DFT results

Q: What does HSE06 give for CGaTa₂ MAX phase (-2.4% (0001) biaxial strain)?
A: The minimum optical phonon frequency ω_min at the Γ point (imaginary modes negative) is 63.33 cm-1.

Q: What does PBEsol give for BaBi₂O₆Pd (space group R3)?
A: The minimum optical phonon frequency ω_min at the Γ point (imaginary modes negative) is 93.21 cm-1.